Calculated properties

We ran r2SCAN on trigonal Na20Sr6P3 in P-3, no. 147 and found that its enthalpy of formation is -0.3 eV per atom.
When orthorhombic Tl2FeIF4 in Amm2, no. 38 is calculated with r2SCAN, the enthalpy of formation is -2.0 eV per atom.
When tetragonal CsZnP in P4/nmm, no. 129 is calculated with r2SCAN+rVV10, the enthalpy of formation is -0.5 eV per atom.
When hexagonal Li2ZnGa in P63/mmc, no. 194 is calculated with r2SCAN+rVV10, the enthalpy of formation is -0.2 eV per atom.
When K3ReH6 in Fm-3m is calculated with r2SCAN, the enthalpy of formation is -0.1 eV per atom.
When orthorhombic Be2PI in Pna21, no. 33 is calculated with r2SCAN, the enthalpy of formation is -0.3 eV per atom.
We ran r2SCAN+rVV10 on tetragonal NaGaI4 in I-4, no. 82 and found that its enthalpy of formation is -0.8 eV per atom.
When tetragonal NaPd3H2 in I4/mmm, no. 139 is calculated with r2SCAN, the enthalpy of formation is -0.2 eV per atom.
We ran r2SCAN on tetragonal Sc2Zr5Cd9 in P4/mmm, no. 123 and found that its enthalpy of formation is -0.1 eV per atom.
We ran r2SCAN on TaNb in Cmme and found that its enthalpy of formation is 0.0 eV per atom.
When monoclinic Ac(CN2)Cl in P21/m, no. 11 is calculated with r2SCAN, the enthalpy of formation is -1.5 eV per atom.
When orthorhombic ordered KSnSb0.5As0.5 in Pmc21, no. 26 is calculated with r2SCAN, the enthalpy of formation is -0.5 eV per atom.
When hexagonal VMoN2 in P63/mmc, no. 194 is calculated with r2SCAN, the enthalpy of formation is -0.9 eV per atom.
We ran r2SCAN on tetragonal NbFePt2 in P4/mmm, no. 123 and found that its enthalpy of formation is -0.5 eV per atom.
When trigonal Ra2NiPt in P-3m1, no. 164 is calculated with r2SCAN, the enthalpy of formation is -0.3 eV per atom.
We ran r2SCAN+rVV10 on rhombohedral lead chloride iodide in R-3m, no. 166 and found that its enthalpy of formation is -1.1 eV per atom.